DFT results

IrAuZn2 intermetallic in P4/mmm, no. 123 by DFT (r2SCAN) => resistivity–mean free path product along the worst axis 22.2 ×10⁻¹⁶ Ω m²